First-principles data

1. As5 Ba8 Cl1 in I4̄, No. 82: r²SCAN+rVV10 electron DOS effective mass 0.73 m0, CB effective density of states at 300 K 1.6e+19 cm⁻³, ΔE to next CB 0.05 eV, effective mass of holes 1.1 m0, valence-band density-of-states effective mass 1.8 m0, effective density of states in the valence band at 300 K 5.8e+19 cm⁻³
2. Ca1 O8 P2 Ti1 in C2/m, No. 12: r2SCAN electron DOS effective mass 6.4 m0, CB effective density of states at 300 K 4.1e+20 cm⁻³, ΔE to next CB 0.21 eV, effective mass of holes 3.3 m0, valence-band density-of-states effective mass 7.0 m0, effective density of states in the valence band at 300 K 4.6e+20 cm⁻³